Calculated properties

Calculations on CrAl6 (P312) with DFT (r2SCAN) (remark: the magnetic order is undecided) yield a net magnetization of 0.01 Bohr magnetons per atom.